Calculations on BaAg₃Al₅ (Cmcm) with revTPSS yield a density of 5.34 g/cm³ and a states at Fermi level of 0.34 per eV per atom.
Calculations on Ag₈Se (I4/mmm) with r2SCAN+rVV10 yield a density of 9.94 g/cm³, an energy above competing phases of 37 meV/atom, a cohesive energy of 3.11 eV/atom and a states at Fermi level of 0.22 per eV per atom.